When BaSr2CaPd (P4/mmm) is calculated with MS-PBEl, the electronic DOS in a window of about ±0.2 eV centered on the Fermi energy is 0.840 states/eV per atom. We ran DFT-PBEsol on BaCo2Sb2 (I4/mmm) and found that its electronic DOS in a window of about ±0.2 eV centered on the Fermi energy is 0.651 states/eV per atom, its degree of spin polarisation around EF is 5.84 %, its G_Hill is 31.86 GPa, its Young's modulus (Voigt–Reuss–Hill average) is 82.20 GPa, its elastic stiffness constant C11 is 137.8 GPa and its elastic stiffness constant C12 is 38.28 GPa. When tetragonal Hf2 In1 W1 (P4/mmm) is calculated with DFT-PBEsol, the electronic DOS in a window of about ±0.2 eV centered on the Fermi energy is 0.519 states/eV per atom, the average Fermi velocity is 4.654 10⁵ m/s, the G_Hill is 65.56 GPa, the Young's modulus (Voigt–Reuss–Hill average) is 170.1 GPa, the elastic stiffness constant C11 is 225.6 GPa and the elastic stiffness constant C12 is 112.4 GPa. When trigonal Lu1 Mn2 O6 (P3̄1m) is calculated with DFT-HSE06, the electronic DOS in a window of about ±0.2 eV centered on the Fermi energy is 0.329 states/eV per atom, the degree of spin polarisation around EF is 100 % and the largest local magnetic moment (spin contribution) is 2.571 Bohr magnetons. When trigonal Al3 Ni1 Pt1 Rh1 (P3m1) (-3% biaxial strain in the (0001) plane) is calculated with DFT-PBEsol, the electronic DOS in a window of about ±0.2 eV centered on the Fermi energy is 0.505 states/eV per atom, the Drude ħω_p (rms average over x, y and z) is 6.165 eV, the in-plane Drude plasma frequency is 6.115 eV, the ωp ∥ c is 6.263 eV, the orientation-averaged ρλ product is 8.904 10⁻¹⁶ Ω m² and the resistivity–mean free path product in the basal plane is 9.217 10⁻¹⁶ Ω m². When MnP-type palladium monosilicide (-3.6% uniaxial strain along [001]) is calculated with LAK, the electronic DOS in a window of about ±0.2 eV centered on the Fermi energy is 0.246 states/eV per atom. We ran DFT-r2SCAN on tetragonal Ca1 Ge1 Ni1 Si2 (I4mm) and found that its electronic DOS in a window of about ±0.2 eV centered on the Fermi energy is 0.268 states/eV per atom, its Drude ħω_p (rms average over x, y and z) is 4.538 eV, its in-plane Drude plasma frequency is 4.906 eV, its ωp ∥ c is 3.693 eV, its orientation-averaged ρλ product is 17.45 10⁻¹⁶ Ω m² and its resistivity–mean free path product in the basal plane is 15.73 10⁻¹⁶ Ω m². When rhombohedral Mo4 N3 (R3̄m) is calculated with rev-vdW-DF2, the electronic DOS in a window of about ±0.2 eV centered on the Fermi energy is 0.615 states/eV per atom. We ran DFT-HSE06 on rhombohedral PdGe (palladium monogermanide) (R3̄m) and found that its electronic DOS in a window of about ±0.2 eV centered on the Fermi energy is 0.341 states/eV per atom and its average Fermi velocity is 10.60 10⁵ m/s. We ran HSE12s on tetragonal B2 La1 Mo2 N2 Y1 (P4mm) and found that its electronic DOS in a window of about ±0.2 eV centered on the Fermi energy is 0.170 states/eV per atom. When TaW2 (Cmcm) (on the lattice of TaNb2) is calculated with r2SCAN+SOC, the electronic DOS in a window of about ±0.2 eV centered on the Fermi energy is 0.478 states/eV per atom. We ran HISS on Cu2AgB (R3m) (on the lattice of Pd2AgB) (remark: doubtful: the k-mesh, or the interpolation on it, may be too coarse) and found that its electronic DOS in a window of about ±0.2 eV centered on the Fermi energy is 0.230 states/eV per atom and its average Fermi velocity is 8.855 10⁵ m/s.